Computed values

LaPdGa$_2$Si (I4mm) by rev-vdW-DF2 => near-Fermi-level density of states (DOS, window half-width ≈ 0.2 eV) 0.352 states/eV per atom
YbCo$_2$ (Fd$\bar{3}$m), (001) plane strained biaxially by +3% by PBEsol+SOC (remark: 4f moments left out) => near-Fermi-level density of states (DOS, window half-width ≈ 0.2 eV) 1.304 states/eV per atom, maximum local spin moment 1.376 μB, largest magnitude of the atomic orbital moment μ$_L$ 0.107 μB
Mg$_2$Y$_2$LuIn (P$\bar{3}$m1), (0001) plane strained biaxially by -0.75% by hybrid DFT (HSE06) => near-Fermi-level density of states (DOS, window half-width ≈ 0.2 eV) 0.558 states/eV per atom, strain energy 1.279 meV per atom, mean in-plane stress σ$_∥$ (positive = tensile) -1.077 GPa
Ti$_2$PdSb$_3$ (P$\bar{4}$m2), lattice fixed to that of Hf$_2$PdSb$_3$ by r2SCAN+SOC => near-Fermi-level density of states (DOS, window half-width ≈ 0.2 eV) 0.657 states/eV per atom
ZrZn$_2$Ga (P4/mmm) by DFT-LDA => near-Fermi-level density of states (DOS, window half-width ≈ 0.2 eV) 0.320 states/eV per atom, average band velocity magnitude at E$_F$ 6.262 10⁵ m/s
Fe$_4$Sn$_3$ (I4/mmm) by BLYP => near-Fermi-level density of states (DOS, window half-width ≈ 0.2 eV) 0.809 states/eV per atom, spin polarisation in the vicinity of the Fermi level -37.95 %, maximum local spin moment 2.430 μB
PtAl$_6$ (C2/m) by DFT (r2SCAN) => near-Fermi-level density of states (DOS, window half-width ≈ 0.2 eV) 0.311 states/eV per atom
Hf$_2$TiMnAl$_3$ (P6mm), [11$\bar{2}$0] axis strained uniaxially by -1% by DFT (PBEsol) => near-Fermi-level density of states (DOS, window half-width ≈ 0.2 eV) 0.747 states/eV per atom, spin polarisation in the vicinity of the Fermi level 30.67 %, maximum local spin moment 1.575 μB, strain energy 0.979 meV per atom, σ (uniaxial, tension positive) -1.935 GPa
Cu3Ga2Al (P4/mmm), on the lattice of Ni3Ga2Al by hybrid DFT (HSE06) => near-Fermi-level density of states (DOS, window half-width ≈ 0.2 eV) 0.200 states/eV per atom
Zn5Se4Te (C2/m) by hybrid DFT (HSE06) => near-Fermi-level density of states (DOS, window half-width ≈ 0.2 eV) 0.078 states/eV per atom
NbAu (Pmma), lattice fixed to that of NbPt by hybrid DFT (HSE06) => near-Fermi-level density of states (DOS, window half-width ≈ 0.2 eV) 0.533 states/eV per atom
Ti (P6/mmm), +1.2% uniaxial strain along [1-100] by hybrid DFT (HSE06) (remark: doubtful: the average over energy may be far from the value at the Fermi level itself, and can even change the other way) => near-Fermi-level density of states (DOS, window half-width ≈ 0.2 eV) 0.409 states/eV per atom
W$_2$RuPt (I4/mmm) by optB88-vdW => near-Fermi-level density of states (DOS, window half-width ≈ 0.2 eV) 0.486 states/eV per atom, average band velocity magnitude at E$_F$ 6.675 10⁵ m/s
Zr$_2$VSi$_2$ (P4/mbm) by DFT (PBEsol) => near-Fermi-level density of states (DOS, window half-width ≈ 0.2 eV) 0.568 states/eV per atom, shear modulus (VRH average) 108.1 GPa, E$_{VRH}$ 264.5 GPa, elastic modulus C$_{11}$ 283.4 GPa, elastic modulus C$_{12}$ 97.75 GPa, elastic modulus C$_{13}$ 107.2 GPa
ZrNbSi (Ima2), lattice fixed to that of ZrWSi by HSE03+SOC => near-Fermi-level density of states (DOS, window half-width ≈ 0.2 eV) 0.521 states/eV per atom
AgY$_2$Sc (P4/mmm), lattice fixed to that of MgY$_2$Sc by MS-B86bl => near-Fermi-level density of states (DOS, window half-width ≈ 0.2 eV) 1.748 states/eV per atom, average band velocity magnitude at E$_F$ 2.030 10⁵ m/s